Calculated properties

Formula & System & Method & Remark & Transition-state energy E$_{TS}$ referenced to the isolated neutral passivated dangling bond and NH$_{3}$(g) [eV] \\
\hline
a Si dangling bond (backed by two Ge and one O) near the interface of HfO2/SiO2 on Si0.75Ge0.25(001) strained to Si & 0.4 Å into the Si0.75Ge0.25 from interface 4, the lower (001) face of Si0.75Ge0.25 against SiO2, total charge 0, reaction: Si-H + NH3 → Si-NH2 + H2 & HISS & one path at one site in one model; not checked against measurements & 1.51 \\
SiO2 on Si(001) & Si dangling bond (backed by three Si, a model of the Pb1 centre) near the interface, 0.6 Å into the Si from interface 2, total charge 0, reaction: Si-H + NH3 → Si-NH2 + H2 & RPBE & one path at one site in one model; an end point may not be fully relaxed; more than one step, with one saddle converged; not checked against measurements & 2.40 \\
a Si dangling bond (backed by two C and one N) near the interface of nitrided SiO2 on 4H-SiC(11-20) & 0.6 Å into the 4H-SiC from interface 1, total charge 0, reaction: Si-H + NH3 → Si-NH2 + H2 & HSE06 hybrid DFT & one path at one site in one model; a lower spin state wasn't relaxed; not checked against measurements & 4.70 \\